Computed values

Compound, Space group, Theory, Remark, top zone-centre optical mode [1/cm]
C15 TaV2, No. 227, r2SCAN, without LO-TO splitting, 357